Simulation summary

| compound | symmetry | system | method | remark | result |
|---|---|---|---|---|---|
| Tm3CuGeS7 | P63 | - | r2SCAN | - | enthalpy of formation -1.65 eV per atom |
| γ-tristrontium tungstate | - | - | a switching path (energies and Berry phases in r²SCAN) | - | intrinsic coercive field 111.3 MV/cm |
| Ni11CuSn2Te2Se2 | P4mm | - | r2SCAN | the magnetic order is undecided | largest local moment 0.27 Bohr magnetons; saturation magnetization 0.05 T; absolute value of the spin polarization at EF 0.00 %; FM stabilisation energy against the most favourable competing order -0.2 meV per magnetic atom |
| CdSe2 | Pnnm | - | r²SCANh | - | magnetic moment 0.00 Bohr magnetons per atom |
| Ga8B7N7Cl24 | P1 | - | r2SCAN | - | magnetic moment 0.00 Bohr magnetons per atom |
| Bi2Al4O9(001) surface | Pbam | slab: large | the study of adsorption in HSE06+D4 (starting from r²SCAN's structures) | - | OH adsorption energy (HSE06+D4) 1.94 eV |
| Be6BPO4N4 | Pnma | - | r²SCAN+rVV10 | - | rigidity modulus 193 GPa; tensile modulus 460 GPa |
| Ge3N4 | P-6 | - | r2SCAN | - | magnetic moment 0.00 Bohr magnetons per atom |
| Hf2N2Po | P21/m | - | r2SCAN | - | enthalpy of formation -1.53 eV per atom |
| CsTh2Sb3 | P-3m1 | - | r2SCAN | - | rigidity modulus 20 GPa; tensile modulus 51 GPa |
| Mg4Al6O12S | I-43m | - | r2SCAN | - | enthalpy of formation -3.07 eV per atom |
| V3N2 | R-3c | dilute Cu solute | r2SCAN | - | copper heat of solution 2.19 eV; copper solution energy E_sol at saturation 2.19 eV; volume change per Cu solute atom 0.8 Å^3; change in heat of solution ΔH_sol on going from the elemental reference to saturation 0.00 eV |
| La3TaN4 | C2/m | - | PBEsol | - | density 8.92 g cm⁻³; E_hull (compound itself excluded from the hull) 38 meV/atom; N(EF) 0.28 per eV per atom |
| TeSO6 | C2/m | - | HSE06 | - | theoretical minimum direct band gap 2.41 eV |
| AlTe | C2/m | - | r2SCAN | - | ε_elec from r2SCAN 7.03 |
| AgCuZnGeO4 | I-4 | - | r²SCAN+rVV10 | - | enthalpy of formation -1.16 eV per atom |
| lanthanum oxyfluoride(201) surface | Pnma | - | r2SCAN | - | specific surface energy 0.86 J/m^2 |
| CuHgBeAlTe4 | I-4 | - | r2SCAN | - | volume 27.9 A^3/atom |
| Cu2NiSi | F-43m | - | r2SCAN | - | magnetic moment 0.00 Bohr magnetons per atom |
| SrCo4Si2 | P4/nmm | - | r2SCAN | the magnetic order is undecided | magnetic moment 0.00 Bohr magnetons per atom |
| barium hexafluorogermanate | R-3m | - | r²SCAN+rVV10 | - | incompressibility 66 GPa |
| Sc2CoRu | Fm-3m | - | r2SCAN | - | largest local moment 1.24 Bohr magnetons; saturation magnetization 0.00 T; absolute value of the spin polarization at EF 0.00 %; FM stabilisation energy against the most favourable competing order -66 meV per magnetic atom |
| AgHg2BSe4 | I-4 | - | r²SCANh | - | theoretical E_gap 0.62 eV |
| KBa3Hf2NbO10 | Amm2 | - | r2SCAN | - | density 6.81 g cm⁻³; E_hull (compound itself excluded from the hull) 16 meV/atom; cohesive energy (E_coh) 6.53 eV per atom |